formula  space group  system  theory  remark  result
AlH2(NCO)⁻(g) → AlH2⁻(g) + NCO(g)  -  -  ωB97M-V//ωB97X-D3(BJ)  not checked against measurements  energy change on dissociation at 0 K 4.84 eV
cyclic CCHCHCHCH adsorbed on the Ir(111) surface  -  -  rev-vdW-DF2  this method missed its lab check  formation energy w.r.t. CH4(g) + H2(g) 4.77 eV
α-quartz SiO2  P3221  interstitial Pt, charge +1, spin 1/2, about C2 symmetry, nucleus: Si with 4 O at 1.59 to 1.68 Å, 2.92 Å from the atom with the most spin, mean of 2 alike  PBEsol on HSE06 geometries  -  Voronoi atomic spin population ρ 0.001 electrons
aqueous conversion of [Cu(C5H7NO4)(H2O)]⁻ (distorted T-shaped, singlet, ligand bound by 1 amine N and 1 carboxyl O) to [Cu(C5H7NO4)(H2O)2]⁻ (T-shaped, singlet, ligand bound by 1 amine N)  -  balanced by liquid water; ligand, in any protonation state: L-glutamate  PBE0-D3(BJ)/SMD//B3LYP-D4 with no outer waters  not checked against measurements  Gibbs energy change under standard-state conditions at 25 °C 7.3 kJ mol⁻¹
amorphous HfO2 surface with OH at an areal density of 6.7 nm⁻²  -  C atom (bonded to 3 H and N; one of 8 alike) of intact adsorbed Sn(NMe2)4, adsorbed at an areal density of 0.84/nm²  HSE06 ΔSCF on r²SCAN+rVV10 geometries  not checked against measurements; one small patch, and a learned potential made the glass; at best metastable, as a reacted form is lower; a bond of the surface opens  C 1s binding energy shift with respect to C bound to 3 H and one N in gas-phase TDMASn -0.46 eV
amorphous Al2O3 with 7.2 F per nm²  -  Ti atom (bonded to 4 Cl, and to O of the surface) of intact adsorbed TiCl4, coverage 0.90 per nm²  r²SCAN+rVV10  one small patch, and a learned potential made the glass; the surface is metastable, as it has a lower form; partly dissociated, with a bond stretched by over 18%; a bond of the surface opens  Ti-Cl bond length (min) 2.17 Å; Ti-Cl bond length (max) 2.66 Å; titanium–oxygen bond distance to the surface 1.73 Å; height h above the top non-H atom of the adsorbate-free slab 0.4 Å
Mo/o-Hf0.5Zr0.5O2/Mo stack in short circuit ((001)-oriented Pca2_1 film, (110)-oriented metal)  -  8 cation planes thick, ordered alloy, bcc Mo strained to fit the film, abrupt single-domain model, polarization counted from cubic fluorite, with 1/2 O removed and 1/2 N added for each outermost cation at its top interface, polarized away from the top interface  LDA on r²SCAN+rVV10 geometries  not checked against measurements  shift in the top-electrode electron injection barrier, referenced to the stoichiometric interface -0.09 eV
cubic TiN  Fm-3m  mode I cleavage on (110), titanium and nitrogen in the top layer of each fracture surface, split between planes spaced 1.50 Å apart  DFT (r2SCAN)  r2SCAN probably overstates the clean faces' magnetism  rigid decohesion energy at an opening of 0.15 Å 0.219 J m-2; rigid decohesion energy at an opening of 0.3 Å 0.738 J m-2; rigid decohesion energy at an opening of 0.45 Å 1.400 J m-2; rigid decohesion energy at an opening of 0.54 Å 1.822 J m-2; rigid decohesion energy at an opening of 0.6 Å 2.104 J m-2; rigid decohesion energy at an opening of 0.8 Å 3.010 J m-2
combined attack of H3PO4 and H3O⁺ on a Si(OH)3-OSi(OH)3 cluster representing SiO2 with Si–O bond rupture in aqueous medium  -  extra explicit H2O: 3, etchant: 1 mol/L, preassociated, mechanism: associative  ωB97M-V/C-PCM//B3LYP-D4  this method missed its lab check; the change with temperature is unreliable  log₁₀(k_TST/s⁻¹) per bond (80 °C, [preassociated etchant] = 1 M) 1.3; log₁₀(k_TST/s⁻¹) per bond (160 °C, [preassociated etchant] = 1 M) 1.2
a-InZnO (In:Zn = 2:1)  -  Zn atom (bonded to 4 O at 1.89 to 2.12 Å), pristine structure from quench run 2  LAK on r²SCAN geometries  such values missed their lab check; a learned potential made the glass  ⁶⁷Zn quadrupole coupling constant (C_Q) -21.3 MHz
native copper oxide modeled as Cu2O(100) with 5.6 bridging OH nm⁻²  -  reaction O-H* + MoOCl4 → O-MoOCl3* + HCl, in-plane cell area 1.43 nm², pressure of the gas 10 Pa  transition-state theory on optB88-vdW//r²SCAN+rVV10  r2SCAN+rVV10 missed its lab check on sticking probabilities; a spin crossing wasn't calculated; an electron probably moves on adsorption; with estimated vibrations  k_B T² d ln k/dT for the reaction from the adsorbed state at 250 °C 0.60 eV; log10[k(250 °C)/s⁻¹] for the adsorbed precursor state reacting 6.8
bare Cu(111)  -  surface Cu atom (bonded to 9 Cu, and to O of the adsorbate; 0.1 Å above the adsorbate-free surface's top heavy atom) beside intact adsorbed H2O2, coverage 1.14 per nm²  r²SCAN+rVV10  at best metastable, as a reacted form is lower  lower end of the Cu–Cu bond-length range 2.53 Å; maximum bond distance r_max(Cu–Cu) 2.55 Å; d(Cu–O_ads) 2.17 Å